Computed values

An O atom (neighbours Zn at 1.89 Å (which has 4 O), In at 2.14 Å (6 O), Zn at 2.20 Å (5 O), In at 2.21 Å (6 O)) in a-InGaZnO₄ (no defects, quench #3, broadening = 1 eV, energy calibrated to expt. ZnO peak) was studied in LAK with a full core hole on r2SCAN geometries (remark: such values missed their lab check; a learned potential made the glass), where its onset of the O K-edge absorption (where the cross-section reaches 0.25 Mb) equals 531.69 eV, its centroid of the O K-edge absorption (over 528 to 548 eV) equals 538.33 eV, its peak energy of the O K-edge absorption (1st of 4 peaks) equals 533.9 eV, its peak energy of the O K-edge absorption (2nd of 4 peaks) equals 536.4 eV, its peak energy of the O K-edge absorption (3rd of 4 peaks) equals 538.2 eV and its peak energy of the O K-edge absorption (4th of 4 peaks) equals 540.8 eV.